Relaxed structures from a DFT study of B on Si's site next to F on O's site in HfSiO4 (I41/amd)

They can include metastable forms and reference structures, such as a clean host or a free molecule. Learned potentials proposed many of the starting structures, and made any amorphous part.

A periodic cell (BFHf30O119Si29, charge -2), relaxed in DD-r2SCAN (26.9% exact exchange):
180
Lattice="9.8282 3.2761 8.9057 3.2761 -9.8282 -8.9057 -3.2761 9.8282 -8.9057" pbc="T T T"
O 0.004 1.195 -15.915
Si 0.007 -0.01 -14.846
O 1.2 -3.29 -14.427
O 1.204 -0.007 -13.772
Si 0.036 3.272 -13.368
Hf 3.306 -0.027 -13.348
O 3.238 -2.094 -12.934
O 3.28 2.046 -12.929
O 0.015 2.069 -12.293
O 0.018 4.479 -12.294
Si 3.267 -3.294 -11.865
Hf 0.004 0.004 -11.884
Si 3.289 3.265 -11.88
O 2.061 -0.011 -11.444
O 4.478 -0.005 -11.425
O -2.063 6.526 -11.442
O 2.063 -3.292 -10.796
O 4.476 -3.283 -10.798
O 2.075 3.278 -10.814
O 4.483 3.289 -10.808
Hf 6.547 3.249 -10.506
Si 3.283 -6.558 -10.383
Si 3.266 0.005 -10.373
Hf 0.014 3.273 -10.391
O 6.543 -1.206 -9.955
O 0.004 1.208 -9.98
O 6.548 1.216 -9.981
O 0.016 5.338 -9.968
O 3.285 -7.765 -9.32
O 3.289 -5.349 -9.318
O 3.265 -1.207 -9.308
O 3.257 1.216 -9.31
O 3.271 5.345 -9.326
Hf 3.278 -3.276 -8.897
Si 6.539 0.011 -8.907
Hf 3.287 3.31 -8.893
Hf 9.815 3.27 -8.912
Si 0.005 6.546 -8.9
O 1.22 -3.27 -8.484
O 5.349 -3.289 -8.48
O 1.204 3.265 -8.484
O 5.339 3.264 -8.498
O 7.765 3.259 -8.498
O 5.355 -6.567 -7.847
O 1.194 -0.014 -7.842
O 5.332 0.013 -7.835
O 7.75 0.006 -7.837
O -1.21 6.525 -7.839
O 1.206 6.567 -7.825
Hf 3.309 -6.561 -7.409
Si 6.561 -3.289 -7.417
Hf 3.24 0.014 -7.408
Si -0.003 3.263 -7.415
Si 6.551 3.27 -7.446
Hf 3.281 6.713 -7.372
O 3.282 -4.485 -7.002
O 3.281 -2.07 -6.999
O 3.265 2.09 -7
O 9.83 2.055 -7.003
O 3.273 4.525 -7
O 6.553 -2.074 -6.357
O 6.547 2.067 -6.362
O 6.554 4.477 -6.368
O -0.054 8.591 -6.368
O 6.586 -4.492 -6.346
O -0.029 2.057 -6.346
O 0 4.473 -6.349
Hf 6.681 -6.587 -5.92
Si 3.275 -3.278 -5.933
Hf 6.533 -0.001 -5.941
Si 3.269 3.313 -5.947
Hf 0.003 6.546 -5.931
Hf 6.566 6.547 -5.936
O 4.52 -6.564 -5.523
O 2.033 -0.011 -5.524
O 4.46 0.003 -5.52
O 8.611 -0.001 -5.518
O 8.648 6.54 -5.523
O 2.066 6.577 -5.499
O 4.494 6.577 -5.499
O 2.074 -3.284 -4.863
O 4.49 -3.281 -4.872
O 2.063 3.284 -4.872
O 4.478 3.283 -4.878
O 8.619 3.271 -4.883
O 8.624 -3.274 -4.844
O 2.016 9.626 -4.834
O 4.533 9.627 -4.836
Si 3.24 -0.003 -4.461
Si 9.822 0.005 -4.454
Hf -0.004 3.256 -4.451
Hf 6.55 3.275 -4.469
Hf 6.557 -3.287 -4.449
Si 3.281 6.577 -4.438
O 6.543 -1.209 -4.051
O 6.581 -5.353 -4.038
O -0.032 1.192 -4.041
O 6.543 1.206 -4.041
O 0 5.326 -4.027
O 6.56 5.338 -4.044
O 6.598 7.738 -4.032
O 3.259 -1.212 -3.39
O 9.831 -1.197 -3.38
O 3.256 1.206 -3.394
O 9.826 1.212 -3.39
O 3.274 5.341 -3.395
F 9.827 -5.249 -3.314
O 3.277 7.734 -3.325
Hf 3.27 -3.28 -2.972
Si 6.544 -0.006 -2.972
Hf 3.279 3.279 -2.979
Si 6.568 6.538 -2.965
Hf 3.273 9.847 -2.989
Hf 9.827 -3.243 -2.939
O 5.345 -3.275 -2.553
O 1.206 3.261 -2.554
O 5.345 3.305 -2.58
O 7.761 3.306 -2.581
O 7.756 -3.26 -2.541
O 11.899 -3.278 -2.539
O 5.345 9.811 -2.522
O 1.197 -0.007 -1.911
O 5.325 -0.02 -1.926
O 7.765 -0.021 -1.927
O 5.357 6.545 -1.902
O 7.774 6.542 -1.898
Si 6.546 -3.28 -1.473
Hf 3.27 -0.004 -1.488
Hf 9.817 0.005 -1.476
Si 6.554 3.293 -1.506
Hf 3.28 6.56 -1.486
Si 6.557 9.812 -1.473
O 9.822 -4.494 -1.061
O 3.263 -2.081 -1.071
O 9.844 -2.077 -1.06
O 3.286 2.07 -1.079
O 9.814 2.072 -1.074
O 3.269 4.483 -1.08
O 6.552 2.061 -0.504
O 6.545 -2.072 -0.408
O 6.554 4.498 -0.436
O 6.555 8.608 -0.399
O 6.56 11.024 -0.41
Si 9.835 -3.293 0.01
Hf 6.545 -0.006 0.021
Si 3.278 3.278 -0.008
Si 9.823 3.279 -0.003
Hf 6.557 6.533 0.013
O 2.05 0 0.413
O 4.446 -0.034 0.383
O 8.65 -0.032 0.385
O 4.487 6.55 0.416
O 8.622 6.551 0.42
O 4.492 3.301 1.047
O 8.609 3.3 1.049
O 8.628 -3.26 1.079
O 11.051 -3.296 1.068
Si 3.265 -0.025 1.478
Si 9.831 -0.024 1.481
Hf 6.55 3.256 1.52
Hf 6.548 9.814 1.489
O 6.547 1.199 1.667
O 6.551 -1.096 1.94
O 6.553 5.344 1.912
O 6.547 7.749 1.925
O 9.879 -1.236 2.539
O 3.297 1.176 2.549
O 9.801 1.177 2.551
Hf 9.697 3.239 2.986
Si 6.552 6.532 2.991
Si 6.55 0.377 3.116
O 5.399 3.046 3.369
O 7.702 3.045 3.37
B 6.551 2.245 4.006
O 7.756 6.552 4.062
Hf 9.795 -0.03 4.46
O 9.822 2.04 4.882
O 6.551 2.092 5.486
Si 9.812 3.259 5.928
O 8.619 3.284 7.003

A periodic cell (BFHf30O119Si29), relaxed in r2SCAN:
180
Lattice="9.8719 3.2906 8.956 3.2906 -9.8719 -8.956 -3.2906 9.8719 -8.956" pbc="T T T"
O -0.002 1.21 -16.004
O 1.21 -3.288 -14.51
O 1.211 -0.004 -13.852
Hf 3.284 -0.006 -13.438
Si 0.019 3.29 -13.435
O 3.29 -2.079 -13.018
O 3.279 2.066 -13.012
O 0.01 2.077 -12.354
O 0.011 4.504 -12.358
Si 3.29 -3.292 -11.939
Si 3.302 3.287 -11.946
O 2.071 -0.008 -11.523
O 4.504 0.008 -11.535
O -2.078 6.569 -11.524
O 2.074 -3.289 -10.864
O 4.505 -3.289 -10.863
O 2.087 3.294 -10.866
O 4.52 3.299 -10.88
Si 3.291 -0.001 -10.453
Hf 6.58 3.3 -10.498
Si 3.296 -6.581 -10.442
Hf 0.005 3.291 -10.447
O 6.578 1.234 -10.081
O 6.577 -1.196 -10.046
O -0.011 1.217 -10.021
O 0.001 5.364 -10.031
O 3.294 -7.797 -9.369
O 3.301 -5.366 -9.369
O 3.292 -1.214 -9.375
O 3.287 1.216 -9.38
O 3.292 5.361 -9.373
Hf 3.295 -3.29 -8.954
Si 6.575 0.023 -8.979
Hf 3.293 3.287 -8.956
Hf 9.865 3.289 -8.957
Si -0.003 6.579 -8.955
O 5.367 3.285 -8.555
O 7.791 3.284 -8.555
O 1.216 -3.286 -8.538
O 5.371 -3.29 -8.536
O 1.214 3.283 -8.533
O 5.378 -6.583 -7.87
O 1.206 -0.001 -7.872
O 5.362 0.023 -7.897
O 7.788 0.021 -7.898
O -1.219 6.576 -7.88
O 1.211 6.574 -7.878
Hf 3.307 -6.583 -7.458
Si 6.588 -3.294 -7.461
Hf 3.277 0 -7.465
Si -0.004 3.281 -7.458
Si 6.579 3.29 -7.476
Hf 3.292 6.569 -7.465
O 3.295 -4.505 -7.046
O 3.291 -2.076 -7.047
O 3.289 2.073 -7.046
O 9.867 2.071 -7.049
O 3.293 4.498 -7.047
O 6.608 -4.509 -6.383
O 6.583 -2.074 -6.39
O -0.024 2.066 -6.379
O 6.577 2.08 -6.393
O -0.002 4.497 -6.382
O 6.581 4.504 -6.397
O -0.005 8.651 -6.39
Si 3.294 -3.291 -5.97
Hf 6.57 0.005 -5.981
Si 3.289 3.286 -5.968
Si 9.869 3.286 -5.972
Hf 0 6.576 -5.97
Hf 6.589 6.577 -5.969
Hf 6.628 -6.595 -5.946
O 4.528 -6.586 -5.551
O 2.054 -0.002 -5.551
O 4.492 0 -5.559
O 8.65 0.004 -5.559
O 2.076 6.576 -5.552
O 4.509 6.576 -5.552
O 8.673 6.578 -5.553
O 2.079 -3.294 -4.894
O 4.51 -3.291 -4.897
O 8.662 -3.288 -4.873
O 2.073 3.288 -4.894
O 4.503 3.291 -4.891
O 8.655 3.292 -4.895
O 2.075 9.86 -4.909
Hf 6.585 -3.291 -4.478
Si 3.274 0 -4.481
Si 9.865 0.019 -4.483
Hf -0.002 3.287 -4.473
Hf 6.58 3.29 -4.479
Si 3.293 6.588 -4.476
O 6.605 -5.373 -4.069
O 6.578 -1.215 -4.065
O -0.025 1.207 -4.066
O 6.576 1.214 -4.067
O -0.003 5.364 -4.057
O 6.587 5.365 -4.063
O 6.587 7.791 -4.062
O 3.284 -1.215 -3.403
O 9.867 -1.19 -3.397
O 3.283 1.215 -3.401
O 9.866 1.228 -3.401
O 3.29 5.375 -3.395
O 3.292 7.81 -3.406
F 9.872 -5.275 -3.339
Hf 3.29 -3.292 -2.986
Hf 9.873 -3.229 -2.965
Si 6.577 0 -2.989
Hf 3.295 3.294 -2.979
Hf 9.867 3.298 -2.98
Si 6.586 6.578 -2.984
Hf 3.289 9.908 -3.022
O 5.369 -3.301 -2.572
O 7.799 -3.287 -2.562
O 11.949 -3.285 -2.558
O 1.216 3.284 -2.567
O 5.368 3.292 -2.566
O 7.794 3.292 -2.566
O 5.363 9.876 -2.579
O 1.202 0.004 -1.911
O 5.362 -0.001 -1.913
O 7.793 0 -1.913
O 5.37 6.581 -1.91
O 7.801 6.579 -1.907
Si 6.579 -3.295 -1.492
Hf 3.284 0.001 -1.494
Hf 9.869 0.018 -1.485
Si 6.581 3.291 -1.484
Hf 3.294 6.595 -1.493
Si 6.575 9.867 -1.496
O 9.875 -4.502 -1.071
O 3.288 -2.079 -1.077
O 9.876 -2.069 -1.07
O 3.303 2.079 -1.067
O 9.857 2.082 -1.064
O 3.301 4.509 -1.067
O 6.576 -2.082 -0.419
O 6.581 2.073 -0.414
O 6.582 4.505 -0.408
O 6.573 8.654 -0.415
O 6.578 11.085 -0.424
Si 9.878 -3.291 0.007
Hf 6.577 -0.005 -0.007
Si 3.302 3.294 0.012
Si 9.862 3.296 0.016
Hf 6.583 6.572 0.007
O 2.071 -0.002 0.415
O 4.5 -0.009 0.413
O 8.659 -0.006 0.415
O 4.509 6.586 0.416
O 8.656 6.58 0.421
O 8.661 -3.29 1.078
O 11.094 -3.286 1.079
O 4.513 3.291 1.102
O 8.651 3.291 1.105
Si 3.287 -0.005 1.49
Si 9.873 -0.003 1.494
Hf 6.581 3.272 1.529
Hf 6.575 9.864 1.489
O 6.58 -1.241 1.903
O 6.579 1.176 1.884
O 6.582 5.346 1.935
O 6.58 7.781 1.92
O 9.876 -1.219 2.568
O 3.29 1.207 2.57
O 9.871 1.208 2.573
Si 6.58 -0.028 2.97
Hf 9.827 3.276 3.014
Si 6.582 6.564 3.002
O 5.446 3.143 3.459
O 7.716 3.143 3.459
O 7.795 -0.011 4.047
O 7.792 6.583 4.085
B 6.581 2.849 4.216
Hf 9.875 -0.007 4.477
O 9.881 2.065 4.902
O 6.581 2.153 5.423
Si 9.859 3.286 5.968
O 8.641 3.3 7.034

A periodic cell (BFHf30O119Si29, charge -2), relaxed in r2SCAN:
180
Lattice="9.8719 3.2906 8.956 3.2906 -9.8719 -8.956 -3.2906 9.8719 -8.956" pbc="T T T"
O 0.004 1.202 -16.007
Si 0.006 -0.01 -14.93
O 1.207 -3.305 -14.511
O 1.211 -0.007 -13.848
Hf 3.321 -0.026 -13.423
Si 0.037 3.286 -13.444
O 3.251 -2.102 -13.009
O 3.296 2.054 -13.004
O 0.014 2.076 -12.361
O 0.018 4.501 -12.361
Hf 0.004 0.004 -11.952
Si 3.282 -3.309 -11.933
Si 3.304 3.28 -11.948
O 2.068 -0.011 -11.51
O 4.5 -0.006 -11.491
O -2.07 6.556 -11.508
O 2.07 -3.307 -10.855
O 4.498 -3.297 -10.857
O 2.082 3.291 -10.873
O 4.507 3.303 -10.869
Hf 6.576 3.265 -10.563
Si 3.297 -6.587 -10.442
Si 3.28 0.005 -10.431
Hf 0.014 3.287 -10.45
O 6.572 -1.213 -10.013
O 0.003 1.216 -10.038
O 6.577 1.224 -10.04
O 0.016 5.359 -10.026
O 3.299 -7.802 -9.371
O 3.303 -5.371 -9.369
O 3.28 -1.214 -9.359
O 3.272 1.224 -9.361
O 3.286 5.364 -9.379
Si 6.569 0.012 -8.956
Hf 9.858 3.284 -8.962
Si 0.005 6.575 -8.95
Hf 3.293 -3.29 -8.948
Hf 3.301 3.325 -8.943
O 1.227 -3.285 -8.534
O 5.371 -3.304 -8.53
O 1.211 3.28 -8.534
O 5.361 3.278 -8.548
O 7.802 3.273 -8.547
O 5.376 -6.596 -7.89
O 1.201 -0.014 -7.885
O 5.354 0.013 -7.877
O 7.787 0.007 -7.88
O -1.217 6.554 -7.882
O 1.213 6.596 -7.868
Hf 3.324 -6.59 -7.451
Si 6.59 -3.303 -7.459
Si -0.003 3.277 -7.457
Si 6.58 3.284 -7.487
Hf 3.254 0.013 -7.45
Hf 3.295 6.745 -7.413
O 3.297 -4.508 -7.044
O 3.296 -2.077 -7.041
O 3.279 2.096 -7.041
O 9.874 2.061 -7.044
O 3.287 4.547 -7.042
O 6.616 -4.514 -6.38
O 6.582 -2.081 -6.391
O -0.03 2.064 -6.38
O 6.576 2.074 -6.396
O 0 4.495 -6.383
O 6.582 4.498 -6.402
O -0.053 8.627 -6.402
Hf 6.713 -6.616 -5.953
Si 3.29 -3.293 -5.967
Hf 6.562 -0.001 -5.974
Si 3.283 3.328 -5.981
Hf 0.003 6.575 -5.964
Hf 6.595 6.576 -5.969
O 4.542 -6.595 -5.557
O 2.041 -0.012 -5.557
O 4.483 0.003 -5.553
O 8.647 -0.002 -5.551
O 8.683 6.569 -5.556
O 2.073 6.607 -5.532
O 4.516 6.607 -5.532
O 2.082 -3.298 -4.889
O 4.513 -3.296 -4.898
O 8.66 -3.29 -4.869
O 2.07 3.298 -4.897
O 4.5 3.297 -4.904
O 8.655 3.286 -4.909
O 2.023 9.673 -4.86
O 4.555 9.674 -4.861
Hf 6.586 -3.301 -4.475
Si 3.254 -0.004 -4.486
Si 9.866 0.004 -4.479
Hf -0.004 3.271 -4.476
Hf 6.578 3.29 -4.495
Si 3.295 6.606 -4.463
O 6.61 -5.374 -4.062
O 6.572 -1.216 -4.075
O -0.032 1.2 -4.065
O 6.572 1.213 -4.066
O 0 5.347 -4.051
O 6.589 5.36 -4.069
O 6.628 7.775 -4.057
O 3.274 -1.22 -3.407
O 9.875 -1.205 -3.397
O 3.271 1.213 -3.411
O 9.869 1.219 -3.407
O 3.288 5.363 -3.412
F 9.871 -5.274 -3.337
O 3.292 7.772 -3.343
Hf 3.284 -3.295 -2.989
Hf 9.871 -3.259 -2.955
Si 6.573 -0.006 -2.989
Hf 3.294 3.293 -2.997
Si 6.598 6.567 -2.982
Hf 3.287 9.891 -3
O 5.366 -3.289 -2.57
O 7.793 -3.274 -2.557
O 11.95 -3.293 -2.555
O 1.214 3.275 -2.57
O 5.366 3.32 -2.596
O 7.798 3.321 -2.597
O 5.366 9.854 -2.537
O 1.204 -0.007 -1.92
O 5.347 -0.02 -1.935
O 7.802 -0.021 -1.935
O 5.379 6.575 -1.911
O 7.811 6.571 -1.906
Si 6.575 -3.296 -1.482
Hf 3.285 -0.004 -1.496
Hf 9.861 0.004 -1.484
Si 6.583 3.307 -1.515
Hf 3.295 6.588 -1.495
Si 6.586 9.856 -1.481
O 9.865 -4.516 -1.069
O 3.278 -2.088 -1.079
O 9.887 -2.085 -1.069
O 3.301 2.077 -1.087
O 9.857 2.078 -1.082
O 3.284 4.505 -1.089
O 6.581 2.069 -0.505
O 6.574 -2.08 -0.408
O 6.583 4.52 -0.437
O 6.584 8.644 -0.399
O 6.588 11.075 -0.411
Si 9.878 -3.308 0.01
Hf 6.574 -0.006 0.019
Si 3.293 3.292 -0.008
Si 9.867 3.293 -0.004
Hf 6.586 6.563 0.012
O 2.058 -0.001 0.414
O 4.469 -0.034 0.384
O 8.686 -0.033 0.386
O 4.509 6.579 0.416
O 8.658 6.58 0.421
O 8.664 -3.275 1.087
O 11.102 -3.311 1.075
O 4.514 3.315 1.055
O 8.645 3.314 1.057
Si 3.28 -0.026 1.487
Si 9.874 -0.025 1.49
Hf 6.579 3.272 1.522
Hf 6.578 9.857 1.497
O 6.576 1.206 1.674
O 6.582 5.364 1.922
O 6.576 7.785 1.934
O 6.58 -1.104 1.95
O 9.922 -1.244 2.555
O 3.312 1.183 2.565
O 9.844 1.184 2.567
Hf 9.739 3.254 3.003
Si 6.581 6.561 3.008
Si 6.579 0.384 3.136
O 5.423 3.06 3.389
O 7.737 3.06 3.39
B 6.58 2.261 4.029
O 7.793 6.58 4.086
Hf 9.839 -0.03 4.485
O 9.864 2.048 4.908
O 6.58 2.099 5.514
Si 9.856 3.274 5.961
O 8.654 3.299 7.043

A periodic cell (BFHf30O119Si29, charge +1, net moment 1 μB), relaxed in HSEsol:
180
Lattice="9.8199 3.2733 8.8908 3.2733 -9.8199 -8.8908 -3.2733 9.8199 -8.8908" pbc="T T T"
O -0.002 1.205 -15.893
O 1.203 -3.265 -14.41
O 1.204 0 -13.746
Hf 3.259 -0.007 -13.34
Si 0.008 3.275 -13.333
O 3.28 -2.067 -12.924
O 3.266 2.06 -12.929
O 0.013 2.07 -12.256
O 0.01 4.481 -12.26
Si 3.289 3.27 -11.86
Si 3.273 -3.275 -11.85
Hf -0.003 0.01 -11.85
O 4.489 0.012 -11.453
O 2.069 -0.003 -11.447
O -2.071 6.54 -11.448
O 2.065 -3.269 -10.777
O 4.483 -3.276 -10.778
O 2.095 3.279 -10.772
O 4.533 3.25 -10.828
Si 3.271 -6.549 -10.368
Si 3.278 0.002 -10.377
Hf 0.005 3.277 -10.371
Hf 6.546 3.331 -10.329
O 6.546 -1.2 -9.977
O -0.005 1.214 -9.953
O 6.546 1.224 -10.049
O 0.002 5.338 -9.962
O 3.257 -7.762 -9.3
O 3.279 -5.343 -9.294
O 3.28 -1.204 -9.303
O 3.275 1.212 -9.308
O 3.29 5.329 -9.302
Hf 3.273 -3.274 -8.888
Si -0.004 0.01 -8.877
Si 6.546 0.035 -8.926
Hf 3.264 3.268 -8.881
Si -0.003 6.545 -8.888
Hf -3.266 9.816 -8.881
O 1.206 -3.263 -8.477
O 5.344 -3.28 -8.479
O 1.206 3.27 -8.475
O 5.345 3.279 -8.489
O 7.746 3.28 -8.489
O 5.346 -6.557 -7.805
O 1.203 0.004 -7.808
O 5.342 0.035 -7.846
O 7.75 0.032 -7.846
O -1.212 6.544 -7.817
O 1.205 6.542 -7.816
Hf 3.275 -6.545 -7.406
Si 6.551 -3.277 -7.404
Hf 3.274 -0.002 -7.416
Si -0.006 3.269 -7.404
Si 6.545 3.281 -7.401
Hf 3.272 6.539 -7.407
O 3.278 -4.48 -6.999
O 3.278 -2.065 -7.002
O 3.272 2.064 -7.003
O 9.815 2.067 -7.003
O 3.273 4.473 -7
O 6.564 -4.485 -6.33
O 6.55 -2.063 -6.341
O -0.018 2.06 -6.33
O 6.545 2.072 -6.337
O -0.005 4.475 -6.33
O 6.545 4.489 -6.336
O 0.003 8.611 -6.333
Hf 6.548 -6.553 -5.907
Si 3.28 -3.272 -5.928
Hf 0.001 -0.003 -5.906
Hf 6.542 0.004 -5.94
Si 3.27 3.267 -5.924
Si 9.815 3.273 -5.927
Hf -0.004 6.542 -5.926
Hf 6.55 6.552 -5.919
O 4.491 -6.549 -5.516
O 2.059 -0.003 -5.519
O 4.476 -0.003 -5.528
O 8.608 0.006 -5.528
O 2.064 6.533 -5.515
O 4.48 6.534 -5.513
O 8.62 6.547 -5.514
O 2.071 -3.274 -4.855
O 4.485 -3.273 -4.854
O 2.062 3.265 -4.853
O 4.477 3.269 -4.852
O 8.61 3.279 -4.853
O 8.618 -3.28 -4.836
O 2.075 9.822 -4.845
Si 9.813 0.022 -4.452
Hf 6.549 -3.27 -4.443
Si 3.27 -0.005 -4.449
Hf -0.002 3.274 -4.441
Hf 6.544 3.274 -4.443
Si 3.272 6.515 -4.447
O 6.559 -5.344 -4.041
O 6.548 -1.206 -4.041
O -0.013 1.203 -4.04
O 6.543 1.207 -4.042
O -0.006 5.338 -4.032
O 6.549 5.341 -4.033
O 6.541 7.755 -4.032
O 3.267 -1.21 -3.373
O 9.814 -1.182 -3.372
O 3.267 1.199 -3.371
O 9.814 1.222 -3.372
O 3.27 5.324 -3.361
O 3.273 7.728 -3.371
F 9.82 -5.272 -3.299
Hf 3.276 -3.275 -2.961
Hf 9.82 -3.206 -2.954
Si 6.543 0 -2.968
Hf 3.271 3.26 -2.958
Si 6.548 6.545 -2.959
Hf 3.273 9.729 -2.981
O 5.344 -3.28 -2.554
O 1.204 3.264 -2.551
O 5.337 3.27 -2.556
O 7.753 3.276 -2.556
O 5.33 9.832 -2.561
O 7.76 -3.271 -2.548
O 11.88 -3.27 -2.546
O 1.179 0.006 -1.882
O 5.336 -0.003 -1.893
O 7.75 0.002 -1.891
O 5.338 6.546 -1.887
O 7.756 6.548 -1.887
Si 6.549 -3.279 -1.479
Hf 3.268 -0.006 -1.484
Hf 9.817 0.026 -1.476
Si 6.545 3.272 -1.488
Hf 3.274 6.524 -1.464
Si 6.542 9.821 -1.484
O 9.82 -4.455 -1.054
O 3.268 -2.068 -1.073
O 9.82 -2.045 -1.07
O 3.281 2.058 -1.062
O 9.809 2.079 -1.062
O 3.282 4.469 -1.059
O 6.543 -2.074 -0.405
O 6.546 2.067 -0.41
O 6.545 4.476 -0.407
O 6.537 8.614 -0.41
O 6.542 11.031 -0.415
Si 9.82 -3.243 0.015
Hf 6.544 -0.009 -0.008
Si 3.279 3.262 0.015
Hf 6.549 6.548 0.003
O 2.065 -0.002 0.412
O 4.48 -0.006 0.407
O 8.609 0.005 0.411
O 4.483 6.54 0.411
O 8.611 6.546 0.411
O 8.612 -3.255 1.082
O 11.028 -3.254 1.082
O 4.485 3.269 1.101
O 8.609 3.279 1.1
Si 3.276 -0.003 1.483
Si 9.817 0.006 1.484
Hf 6.547 3.267 1.452
Hf 6.542 9.814 1.479
O 6.545 -1.216 1.894
O 6.545 1.202 1.887
O 6.547 5.314 1.906
O 6.543 7.737 1.897
O 9.816 -1.2 2.561
O 3.283 1.204 2.558
O 9.811 1.211 2.561
Si 6.546 -0.007 2.956
Si 6.546 6.527 2.974
O 5.401 3.197 3.446
O 7.693 3.196 3.446
O 7.745 0.004 4.046
B 6.547 2.971 4.114
O 7.747 6.54 4.056
Hf 9.834 -0.004 4.443
O 9.828 2.061 4.855
O 6.547 2.173 5.293
Si 9.804 3.271 5.923
O 8.56 3.252 6.955

A periodic cell (BFHf30O119Si29), relaxed in HSEsol:
180
Lattice="9.8199 3.2733 8.8908 3.2733 -9.8199 -8.8908 -3.2733 9.8199 -8.8908" pbc="T T T"
O -0.002 1.202 -15.892
O 1.203 -3.27 -14.409
O 1.204 -0.004 -13.746
Hf 3.267 -0.006 -13.339
Si 0.019 3.272 -13.337
O 3.273 -2.07 -12.928
O 3.261 2.056 -12.922
O 0.01 2.067 -12.259
O 0.011 4.479 -12.263
Si 3.273 -3.274 -11.852
Si 3.283 3.27 -11.858
O 4.479 0.008 -11.455
O 2.062 -0.009 -11.444
O -2.068 6.534 -11.445
O 2.064 -3.272 -10.78
O 4.48 -3.271 -10.78
O 2.076 3.277 -10.781
O 4.493 3.282 -10.794
Si 3.279 -6.547 -10.367
Si 3.274 -0.001 -10.377
Hf 0.004 3.274 -10.37
Hf 6.545 3.281 -10.422
O 6.542 -1.188 -9.979
O -0.011 1.209 -9.953
O 6.543 1.226 -10.012
O 0.001 5.338 -9.963
O 3.277 -7.754 -9.296
O 3.284 -5.339 -9.296
O 3.275 -1.206 -9.301
O 3.268 1.208 -9.306
O 3.275 5.334 -9.3
Hf 3.277 -3.273 -8.889
Si 6.54 0.023 -8.914
Hf 3.276 3.27 -8.891
Hf 9.813 3.272 -8.892
Si -0.003 6.545 -8.89
O 1.208 -3.269 -8.48
O 5.344 -3.273 -8.479
O 1.206 3.265 -8.475
O 5.341 3.267 -8.499
O 7.749 3.267 -8.499
O 5.353 -6.548 -7.807
O 1.197 -0.001 -7.808
O 5.335 0.023 -7.835
O 7.746 0.021 -7.835
O -1.211 6.541 -7.818
O 1.204 6.54 -7.816
Hf 3.29 -6.549 -7.404
Si 6.553 -3.277 -7.407
Hf 3.259 0 -7.41
Si -0.003 3.264 -7.403
Si 6.545 3.273 -7.423
Hf 3.275 6.535 -7.411
O 3.278 -4.48 -6.999
O 3.274 -2.066 -7
O 3.272 2.063 -6.999
O 9.815 2.062 -7.002
O 3.276 4.473 -7.001
O 6.573 -4.484 -6.331
O 6.547 -2.065 -6.339
O -0.024 2.057 -6.328
O 6.542 2.07 -6.342
O -0.001 4.472 -6.331
O 6.547 4.479 -6.345
O -0.005 8.607 -6.339
Hf 6.593 -6.56 -5.902
Si 3.276 -3.273 -5.927
Hf 6.536 0.005 -5.938
Si 3.272 3.269 -5.925
Si 9.817 3.269 -5.928
Hf 0 6.541 -5.926
Hf 6.554 6.542 -5.926
O 4.504 -6.551 -5.516
O 2.044 -0.002 -5.515
O 4.466 0 -5.523
O 8.606 0.003 -5.524
O 2.067 6.542 -5.517
O 4.484 6.542 -5.517
O 8.628 6.544 -5.517
O 2.069 -3.276 -4.853
O 4.484 -3.274 -4.856
O 2.064 3.271 -4.853
O 4.478 3.274 -4.851
O 8.611 3.274 -4.854
O 2.065 9.81 -4.868
O 8.618 -3.269 -4.834
Si 9.813 0.018 -4.45
Hf 6.55 -3.274 -4.445
Si 3.257 0.001 -4.448
Hf -0.001 3.27 -4.441
Hf 6.546 3.273 -4.447
Si 3.276 6.554 -4.443
O 6.569 -5.346 -4.043
O 6.543 -1.207 -4.041
O -0.024 1.2 -4.04
O 6.541 1.206 -4.043
O -0.003 5.337 -4.033
O 6.553 5.337 -4.038
O 6.552 7.749 -4.037
O 3.267 -1.207 -3.373
O 9.816 -1.184 -3.368
O 3.265 1.208 -3.371
O 9.814 1.219 -3.371
O 3.273 5.348 -3.366
O 3.275 7.769 -3.377
F 9.819 -5.255 -3.318
Hf 3.273 -3.274 -2.964
Si 6.542 0 -2.968
Hf 3.277 3.278 -2.957
Hf 9.815 3.28 -2.958
Si 6.552 6.543 -2.962
Hf 3.271 9.856 -3
Hf 9.822 -3.215 -2.947
O 5.342 -3.283 -2.558
O 1.209 3.267 -2.553
O 5.341 3.275 -2.552
O 7.751 3.274 -2.552
O 5.336 9.824 -2.564
O 7.757 -3.27 -2.549
O 11.887 -3.268 -2.544
O 1.196 0.004 -1.891
O 5.335 -0.001 -1.895
O 7.751 0 -1.895
O 5.343 6.546 -1.891
O 7.758 6.544 -1.889
Si 6.545 -3.278 -1.482
Hf 3.267 0.001 -1.483
Hf 9.818 0.016 -1.474
Si 6.546 3.273 -1.473
Hf 3.277 6.56 -1.482
Si 6.541 9.814 -1.485
O 9.823 -4.477 -1.072
O 3.271 -2.069 -1.074
O 9.824 -2.059 -1.067
O 3.286 2.07 -1.064
O 9.804 2.072 -1.061
O 3.284 4.484 -1.064
O 6.542 -2.072 -0.411
O 6.546 2.063 -0.405
O 6.547 4.479 -0.4
O 6.538 8.609 -0.408
O 6.543 11.025 -0.415
Si 9.827 -3.274 0.005
Hf 6.543 -0.005 -0.007
Si 3.285 3.278 0.012
Si 9.809 3.278 0.016
Hf 6.548 6.537 0.006
O 2.062 -0.002 0.407
O 4.475 -0.009 0.405
O 8.614 -0.006 0.408
O 8.612 6.546 0.413
O 4.484 6.552 0.408
O 8.617 -3.274 1.074
O 11.035 -3.271 1.075
O 4.489 3.275 1.1
O 8.605 3.275 1.102
Si 3.27 -0.005 1.48
Si 9.82 -0.004 1.483
Hf 6.546 3.255 1.519
Hf 6.54 9.812 1.478
O 6.546 -1.232 1.884
O 6.545 1.17 1.866
O 6.547 5.32 1.914
O 6.545 7.74 1.9
O 9.824 -1.212 2.554
O 3.273 1.2 2.556
O 9.818 1.201 2.559
Si 6.545 -0.026 2.949
Hf 9.775 3.258 2.992
Si 6.547 6.531 2.979
O 5.418 3.127 3.432
O 7.675 3.127 3.432
O 7.753 -0.01 4.023
O 7.75 6.549 4.059
B 6.546 2.84 4.189
Hf 9.823 -0.007 4.444
O 9.83 2.055 4.862
O 6.546 2.144 5.39
Si 9.808 3.269 5.925
O 8.599 3.282 6.989
